## tetragonal Na3AsSe4 [P-421c], +2.25% biaxial strain in the (001) plane
DFT-PBEsol results
remark: doubtful: the cell may not be fully relaxed
cell length c: 7.189 Å
theoretical density: 3.837 g/cm³
min. Na–1NN distance: 2.965 Å
longest Na bond length in the first coordination shell: 3.730 Å
out-of-plane strain ε⊥ for the (001) orientation: -1.696 %